Computed values

Crystal & System & Theory & Remark & Result \\
\hline
amorphous Ga-Zn-O with Ga:Zn = 1:1 & Ga atom (bonded to 5 O; 2.62 Å from the defect) at interstitial H (charge +1; as a hydroxyl; nearest metals Zn at 2.3 Å, Ga at 2.3 Å, Zn at 2.4 Å, Ga at 2.6 Å and Ga at 2.6 Å) & r²SCAN & such values missed their lab check; a learned potential made the glass & ⁷¹Ga NMR quadrupolar coupling parameter C_Q 20.6 MHz; quadrupolar asymmetry parameter η$_Q$ 0.48 \\
amorphous In-Ga-O with In:Ga = 1:5 & Ga atom (bonded to 4 O; to 5 O without the defect; 2.13 Å from the defect) at an O vacancy holding two H (charge +2; as one H on metal and a hydroxyl; the missing O was bonded to 3 Ga; nearest metals Ga at 1.8 Å, Ga at 2.1 Å, Ga at 2.1 Å, Ga at 3.1 Å and Ga at 3.6 Å) & HSE06 on r²SCAN geometries & such values missed their lab check; a learned potential made the glass & ⁷¹Ga NMR quadrupolar coupling parameter C_Q 39.2 MHz \\
amorphous Ga-Zn-O with Ga:Zn = 5:1 & Ga atom (with a share of the trapped electrons; neighbours O at 1.83, 1.88 and 1.93 Å; nearest metal Ga at 2.45 Å; 1.48 Å from the defect) at an O vacancy with one H 2.1 Å away (charge -1; as H on metal; the missing O was bonded to 3 Ga; the metals nearest to the vacant site are Ga at 1.5 Å, Ga at 1.6 Å, Ga at 2.1 Å, Ga at 3.2 Å and Zn at 3.3 Å) & r²SCAN & such values missed their lab check; a learned potential made the glass; metals trap two of the electrons & ⁷¹Ga NMR quadrupolar coupling parameter C_Q 19.5 MHz; quadrupolar asymmetry parameter η$_Q$ 0.47 \\
amorphous Ga2O3 & Ga atom (bonded to 4 O; 3.05 Å from the defect) at an O vacancy holding one H (charge +1; as H on metal; the missing O was bonded to 3 Ga; nearest metals Ga at 1.9 Å, Ga at 2.1 Å, Ga at 2.1 Å, Ga at 3.0 Å and Ga at 3.2 Å) & r²SCAN & such values missed their lab check; a learned potential made the glass & ⁷¹Ga NMR quadrupolar coupling parameter C_Q -22.1 MHz; quadrupolar asymmetry parameter η$_Q$ 0.73 \\
amorphous Ga-Zn-O with Ga:Zn = 2:1 & Ga atom (bonded to 4 O; 2.91 Å from the defect) at an O vacancy with one H 3.0 Å away (charge -1; as H on metal; the missing O was bonded to 2 Ga and 2 Zn; the metals nearest to the vacant site are Ga at 1.1 Å, Ga at 1.7 Å, Zn at 2.5 Å, Ga at 3.2 Å and Zn at 3.4 Å) & HSE06 on r²SCAN geometries & such values missed their lab check; a learned potential made the glass; metals trap two of the electrons; includes a lasting rearrangement of the glass & ⁷¹Ga NMR quadrupolar coupling parameter C_Q -10.8 MHz \\
amorphous In-Ga-O with In:Ga = 1:2 & Ga atom (bonded to 4 O; 2.37 Å from the defect) at interstitial H (charge -1; as a hydroxyl; nearest metals Ga at 2.4 Å, In at 2.6 Å, Ga at 2.7 Å, Ga at 2.8 Å and Ga at 3.1 Å) & HSE06 on r²SCAN geometries & such values missed their lab check; a learned potential made the glass; metals trap two of the electrons, and in HSE06 such forms are almost never as stable as charge +1; includes a lasting rearrangement of the glass & ⁷¹Ga NMR quadrupolar coupling parameter C_Q -30.1 MHz \\
amorphous phase of In-Ga-Zn-O with 1:4:1 cation stoichiometry & Ga atom (bonded to 4 O; 3.83 Å from the defect) at interstitial H (charge +1; as a hydroxyl; nearest metals Zn at 2.5 Å, Ga at 2.5 Å, Ga at 2.6 Å, Zn at 2.6 Å and Ga at 2.7 Å) & HSE06 on r²SCAN geometries & such values missed their lab check; a learned potential made the glass & ⁷¹Ga NMR quadrupolar coupling parameter C_Q 20.0 MHz \\